M06-2X run on HfTiS4 (space group P21/m), neutral S interstitial, 36-atom cell finished: computed largest spacing between adjacent energy levels near the Fermi level = 3.728 eV, computed energy gap between occupied and unoccupied states = 3.728 eV
GGA-PBEsol run on orthorhombic SrZnGa2(001) surface (space group Cmcm, No. 63), 10.1 Å thick layer finished: surface energy γ = 0.99 J m⁻²
MS-B86bl run on Hf4P5 (space group I4/m) finished: reflectance (589 nm) = 40.15 %, index of refraction at 589 nm = 3.385, extinction coefficient k at 589 nm = 1.843, index of refraction at 193 nm = 1.775, extinction coefficient k at 193 nm = 2.304
r²SCAN run on cubic YB6(110) surface (space group Pm-3m, No. 221), 8.6 Å thick layer finished: mean NN distance = 1.841 angstrom, z_max − z_min of the slab's atomic positions = 7.506 angstrom, shortest nearest-neighbor distance = 1.629 angstrom
GAM run on orthorhombic MgCd2Hg2S5 (space group Imm2, No. 44), neutral interstitial S (S_i), periodic cell with 30 atoms finished: computed largest spacing between adjacent energy levels near the Fermi level = 0.869 eV, computed energy gap between occupied and unoccupied states = 0.869 eV
rMS-RPBEl run on tetragonal Rb2MgMnF6 (space group P4/mmm, No. 123), Ag atom occupying a Mg lattice site (Ag_Mg), sublattice concentration 1/4 (remark: not the ground state) finished: computed largest spacing between adjacent energy levels near the Fermi level = 2.384 eV, computed energy gap between occupied and unoccupied states = 0.000 eV
vdW-DF3-opt2 run on Hf3ZrS2Se6 (space group P3m1), neutral Se vacancy (site 6 of 6), 36-atom cell, from the pure elements (remark: doubtful: it includes the strain energy of another functional's geometry) finished: formation energy E_f = 3.10 eV
PET-OMat-S (machine-learned potential) run on rhombohedral Mg2HgZn2Se5(11-20) surface (space group R3m, No. 160), 6.2 Å thick layer finished: surface energy γ = 0.32 J m⁻²
HSE run on monoclinic TiMn2S6 (space group C2/m, No. 12) finished: net magnetization = 0.67 Bohr magnetons per atom
GGA-PBEsol run on Ba2Ag3ZnAl4 (space group P-4m2), neutral Ba interstitial, 30-atom cell finished: D(E) averaged from about 0.4 eV below to about 0.4 eV above EF = 0.521 states/eV per atom
HSE run on rhombohedral AlB3N4(11-20) surface (space group R3m, No. 160), 6.7 Å thick layer finished: conduction band minimum below the vacuum level = 2.85 eV
r²SCAN run on tetragonal TiVRu (space group I4mm, No. 107), Hf atom occupying a Ti lattice site (Hf_Ti), sublattice concentration 1/9 finished: a = 3.017 angstrom, lattice constant c = 9.433 angstrom, average distance from the dopant site to its 14 nearest neighbors = 2.864 angstrom, change in cell volume per atom = 1.367 %
GGA-PBEsol run on AuCuIn, (001) film, thickness: approx. 14 Å, indexing: ordered cell, substitution: Pd for outermost In finished: mean NN distance = 2.634 angstrom, thickness t measured between outermost atomic centres = 10.12 angstrom, distance from a substituent to the closest unsubstituted atom of the slab = 2.584 angstrom
r²SCAN run on trigonal YPdSn (space group P31m, No. 157), neutral Pd-on-Y antisite (Pd_Y), 27-atom simulation cell, with respect to the elemental phases finished: formation energy E_f = 2.74 eV
DD-RSH-CAM run on Sr2CaSbBr3 (space group P4/mmm), neutral Sr-on-Ca antisite, 28-atom cell finished: computed largest spacing between adjacent energy levels near the Fermi level = 2.879 eV, computed energy gap between occupied and unoccupied states = 2.879 eV
HSE run on monoclinic Sc3ZrO6 (space group P2_1/m, No. 11), Br atom occupying an O lattice site (Br_O) (site 2 of 6), sublattice concentration 1/24 finished: ΔE_sub = 7.09 eV